First-principles data

Task: estimate the HSE result for Ga4GeSb2Te in #121.
Answer: computed lowest direct bandgap 0.774 eV

Task: estimate the GGA-PBEsol result for a neutral V_{O} center in GdPd2O4 in #88 (supercell size: 28 atoms).
Answer: maximum atomic displacement in the host lattice 0.170 Å

Q: What does RS-DDH give for Cs substituting for Tl in TlSnBr3 in R3c (1 in 6)?
A: The computed widest band gap in the vicinity of the Fermi level is 2.084 eV and the computed electronic gap between occupied and empty levels is 2.084 eV.

Q: What does MACE-MPA-0 (machine-learned potential) give for Ni4Pd2InSn in Amm2?
A: The heat of formation is -0.21 eV/atom.